Formula & Symmetry & Case & Method & Result \\
\hline
Al$_4$P$_2$AsSb & R3m, #160 & (11$\bar{2}$0)-oriented surface, 10.0-Å-thick slab & r2SCAN+rVV10 & surface energy 0.87 J/m2 \\
ordered Cd$_{0.5}$Hg$_{0.5}$Te & R3m, #160 & (11$\bar{2}$0)-oriented surface, 9.4-Å-thick slab & rSCAN & electron affinity 4.25 eV \\
SnSi$_2$Ge$_3$C$_6$ & Cm, #8 & - & r²SCAN & mean distance from Si to its 4 nearest neighbours 1.920 Å; mean distance from Ge to its 4 nearest neighbours 1.992 Å \\
ordered Li$_2$S$_{0.5}$Se$_{0.5}$ & R$\bar{3}$m, #166 & As incorporated on the S sublattice, with 14.3% arsenic & PBE & lattice constant a 4.190 Å; lattice constant c 20.33 Å; mean distance from the doped site to its 8 nearest neighbours 2.617 Å; change in volume per atom 1.611 % \\